First-principles data

According to r2SCAN, a (10-12)-oriented surface of SiC [P6_3mc] (C-terminated, with Si (out of SiC), C, C, a half-occupied layer of Si, Si (out of SiC), SiC (out of SiC2), C, C, 2 Si, Si (out of SiC), 2 C, C, Si, 2 Si (out of Si2C) and SiC beneath and, on the other side, terminated by C (out of Si2C), with Si, C (out of SiC), Si, C (out of SiC2), C (out of SiC), a half-occupied layer of Si, Si, SiC, Si, 2 C, C (out of SiC), Si2C, Si, Si, C, 2 C, SiC, 2 Si, Si and C beneath) has a mean E_surf of 3.96 J m-2 and a mean direction-averaged surface stress (tensile positive) of 0.4 N/m. Measurements on SiC (hexagonal, P63mc) find a mean surface energy of 3 J/m².
According to r2SCAN, the (11-20) surface of CsNO3 [P31] (ending in O over half a plane of O, Cs2N2O2 (out of Cs3N3O2), 2 O (out of 3 O) and O and, on the other side, ending in O (out of 3 O) over O, CsN (out of Cs3N3O2), half a plane of O and 2 O) has a mean E_surf of 0.17 J m-2, an occupied surface-state level above the bulk VBM of 0.36 eV and a mean direction-averaged surface stress (tensile positive) of 0.2 N/m.
According to r2SCAN, a (110)-oriented surface of Ir3Sn7 [Im-3m] (terminated by a half-occupied layer of Sn, with Sn and Ir beneath and, on the other side, terminated by a half-occupied layer of Sn, with IrSn2 beneath) has a mean E_surf of 0.84 J m-2 and a mean direction-averaged surface stress (tensile positive) of 1.4 N/m.
According to r2SCAN+rVV10, the (001) surface of Ba2Ge2Te5 [Pna21] (ending in half a plane of Te over Te and Ge) has a mean E_surf of 0.60 J m-2 and a mean direction-averaged surface stress (tensile positive) of 0.4 N/m.
At the r2SCAN level, a (001)-oriented surface of La2ZnAl [P4/mmm] (Zn-terminated, with La beneath and, on the other side, La-terminated, with Al beneath) shows a mean E_surf of 1.08 J m-2 and a mean direction-averaged surface stress (tensile positive) of 0.8 N/m.
According to r2SCAN, a (101)-oriented surface of FeNiRh4Al2 [P4/mmm] (FeNi-terminated, with 2 Rh beneath and, on the other side, terminated by 2 Rh, with 2 Al beneath) has a mean E_surf of 2.57 J m-2 and a mean direction-averaged surface stress (tensile positive) of 2.4 N/m.
At the r2SCAN level, a (011)-oriented surface of Y3Pt2Ga9 [Immm] (Ga-terminated, with Ga and Y beneath and, on the other side, Ga-terminated, with Y beneath) shows a mean E_surf of 1.15 J m-2 and a mean direction-averaged surface stress (tensile positive) of 1.4 N/m.
At the r2SCAN level, a (011)-oriented surface of Y6Mg5Bi [Immm] (Bi-terminated, with Y beneath and, on the other side, Y-terminated, with Mg, Y, Mg, Y and Mg beneath) shows a mean E_surf of 1.05 J m-2 and a mean direction-averaged surface stress (tensile positive) of 0.3 N/m.